Calculated properties

## an O vacancy holding one H in amorphous In-Ga-Zn oxide (In:Ga:Zn = 2:1:2), Fermi level at the conduction band minimum, against ½O2 and ½H2
DD-PBE0 results
remark: a learned potential made the glass; not checked against measurements; some of its traps are shallow in r2SCAN, and may ionise in a larger cell
standard deviation of the defect formation energy across sites (q = -1): 0.49 eV

## aqueous Si–N bond cleavage in Si(NH₂)₃-N(SiH₃)₂ (Si3N4 cluster model) by H2O with the assistance of NH₃, 3 extra explicit H2O, [etchant] = 1 M, associative pathway
LC-ωPBE-D3(BJ)/SMD//B3LYP-D4 results
remark: this method missed its lab check; the change with temperature is unreliable; ωB97M-V's Si-N barriers are far below those from measured etch rates
log10(k_Eyring/s⁻¹) per bond at 80 °C with 1 mol/L etchant: 0.9

## H⁺ + O + 2e⁻ channel in the electron ionization of gas-phase OH
PBE0-D3(BJ)//ωB97X-D3(BJ) results
remark: not checked against measurements
thermodynamic energy threshold E_thr at 0 K: 17.95 eV

## bond scission in SiH₃SiH₂SiH₂* to give SiH₃SiH₂* and SiH₂* on ZrSi₂(021) with Si termination (axis convention c < a < b)
optB88-vdW//rev-vdW-DF2 results
remark: not checked against measurements
ΔE_rxn (species adsorbed separately): -0.46 eV

## N on Si's site in free-standing monolayer WSi2N4
rev-vdW-DF2 results
remark: such values missed their lab check
(−/0) acceptor level above the valence band: 0.63 eV
(−/0) acceptor level below the conduction band: 1.44 eV
vacuum-aligned ε(0/-1): -4.71 eV

## isolated neutral Al–Mo atom pair, zero of energy at infinitely separated atoms, lowest electronic state obtained
scalar-relativistic r2SCAN results
remark: not checked against measurements
interaction energy at a separation of 0.2 Å: 10087.4 eV
interaction energy at a separation of 0.25 Å: 6192.0 eV
interaction energy at a separation of 0.3 Å: 4037.0 eV
interaction energy at a separation of 0.35 Å: 2781.9 eV
interaction energy at a separation of 0.4 Å: 2002.8 eV
interaction energy at a separation of 0.45 Å: 1466.9 eV

## surface reaction CH₃CH(CH₃)NCHCHNC(CH₃)CH₃_ads → CH₃CH(CH₃)NCHCHNC(CH₂)CH₃_ads + H_ads on NiSi(111), Ni/Si termination
r2SCAN+rVV10//rev-vdW-DF2 results
remark: the same calculation in rev-vdW-DF2 missed its lab check; the surface itself rearranges
activation energy (Ea) relative to the adsorbed reactant state: 1.00 eV

## an interstitial H2 molecule in amorphous In-Ga oxide (In:Ga = 1:5), mean over sites beside voids
r2SCAN + transition-state theory results
remark: a learned potential made the glass; not checked against measurements
common logarithm of the H₂ jump rate over the lowest barrier, per second, 100 °C, charge state 0: -1.4
common logarithm of the H₂ jump rate over the lowest barrier, per second, 250 °C, charge state 0: 2.5
common logarithm of the H₂ jump rate over the lowest barrier, per second, 400 °C, charge state 0: 4.6

## gas-phase DEA reaction MoClBr₂ + e⁻ → MoBr₂ + Cl⁻
r2SCAN-D4//ωB97X-D3(BJ) results
remark: not checked against measurements
thermodynamic energy threshold E_thr at 0 K: 0.45 eV

## interstitial H in amorphous In-Ga-Zn oxide (In:Ga:Zn = 2:1:3), charge +1, as a hydroxyl whose O is bonded to In at 2.16 Å, In at 2.20 Å, In at 2.36 Å, with the next O 2.0 Å from H
DFT (r2SCAN) results
remark: a learned potential made the glass; this method's wavenumbers just missed their lab check
ν_O-H (harmonic): 3551 1/cm
d_O-H: 0.975 Å
Bader charge of H: 0.59 e

## hydroxylated rutile SnO2(110), with 4.7 terminal OH and 4.7 bridging OH per nm², reaction SiMe3(NMe2) → SiC5H15N(H)* (in which the surface's O-H bond parts, with what it took from the surface in brackets; SiMe3(NMe2) = (dimethylamino)trimethylsilane), cell footprint 1.29 nm²
r2SCAN+rVV10 results
remark: sensitive to the slab's thickness
newly formed N-H bond length in the product: 1.09 Å

## CsRh₂As₂ [I4/mmm, tetragonal], r2SCAN-relaxed structure
r2SCAN + Boltzmann transport with a constant relaxation time results
remark: this method missed its lab check on Hall coefficients for a constant mean free path; so anisotropic that a polycrystal's value can lie far from the mean
295 K ordinary Hall coeff. (low field, B along a, − for electrons, + for holes): -4.36 ×10⁻¹⁰ m³/C
low-field ordinary Hall coefficient RH at 295 K for B ∥ c: -6.18 ×10⁻¹⁰ m³/C
ordinary ⟨RH⟩ (295 K, B → 0, orientation average): -4.97 ×10⁻¹⁰ m³/C

## [In(C₃H₆NO₂)(H₂O)₄]²⁺(aq), octahedral, singlet, ligand bound by 1 amine N and 1 carboxyl O; ligand, in any protonation state: L-alaninate
B3LYP-D4/C-PCM with 12 explicit outer waters results
mean coordination bond length ⟨In–O(carboxyl)⟩: 2.177 Å
average distance from indium to the coordinated amino nitrogen: 2.244 Å
mean In–O(aqua) distance: 2.215 Å
number of hydrogen bonds donated to outer-sphere water molecules: 10
no. of H-bonds accepted from outer H₂O: 1

## wurtzite AlN with Zn on 8.33% of the cation sites and Si on 8.33% of the cation sites, (0001) film at -1% biaxial strain, one quasi-random Al40Zn4Si4N48 cell, uniform polarization reversal through the layered hexagonal structure
DFT (LDA) results
remark: not checked against measurements
polarisation switching barrier: 503.3 meV per formula unit
energy difference between the reversed and initial states at fixed dopant positions: 0.6 meV per formula unit
half the switched polarization along c: 142.7 μC/cm²

## low-density non-crystalline InGaZnO₄ (mass density 4.75 g/cm³), In atom (bonded to 4 O; 3.58 Å from the defect) at interstitial H (charge -1; as H on metal; nearest metals Zn at 1.7 Å, In at 1.9 Å, In at 3.4 Å, Zn at 3.5 Å and Ga at 3.5 Å)
DFT (r2SCAN) results
remark: not checked against measurements; a learned potential made the glass; usually not the lowest form at this charge; includes a lasting rearrangement of the glass; without the cell's charged background, about 0.2 eV higher per unit of positive charge; with the core hole its sign may differ
initial-state ΔBE(In 1s) vs. the In mean in the defect-free film: 0.28 eV
initial-state chemical shift of the In 1s XPS binding energy from the same atom's defect-free value: 0.06 eV

## Ag cluster with 2 atoms on Cu(111), lowest-lying isomer found, unreacted with the support
RPBE results
remark: the same calculation in r2SCAN+rVV10 missed its lab check
cluster binding energy per atom vs. separated adatoms on the surface (positive = bound): 0.01 eV
energy required to detach a single atom from the cluster onto the bare surface as an isolated adatom: 0.01 eV
excess energy per atom relative to the bulk metal: 0.16 eV
binding energy per atom relative to free atoms (positive = bound): 1.85 eV